According to DD-RSH-CAM with spin-orbit coupling, CsBiSe2 (R-3m) has a calculated excess of the least direct gap over the band gap by DD-RSH-CAM of 0.34 eV.
According to PBEsol, Sr2Ti2O5 (P4/mmm) has a formation energy of -3.02 eV per atom.
According to r2SCAN, Ca2ZnGa2Si (P-6m2) has a density of 3.95 g/cm³, an energy above competing phases of 21 meV/atom, a cohesive energy of 3.21 eV/atom and a states at Fermi level of 0.31 per eV per atom.
At the r2SCAN level, TbTe (P63/mmc) (remark: 4f levels left out) shows a calculated band gap of 0.00 eV.
According to LDA, Ca2TaN3 (C2/m) has a volume of 12.3 Å³ per atom.
According to r²SCAN+rVV10, rock-salt GeS (Fm-3m) has a density of 4.49 g/cm³, a cohesive energy of 3.75 eV/atom and a states at Fermi level of 0.003 per eV per atom. When GeS (Pnma) is measured, the cohesive energy is 715 kJ/mol (heats of formation). When GeS (amorphous) is measured, the density is 3.31 g/cm³.
At the r2SCAN level, ZrNiSi3 (Cmmm) shows a Fermi velocity of 5.68 10⁵ m/s.
At the r2SCAN level, MgAg8Sb (P4/m) shows a density of 9.23 g/cm³, an energy above competing phases of 58 meV/atom, a cohesive energy of 2.75 eV/atom and a states at Fermi level of 0.28 per eV per atom.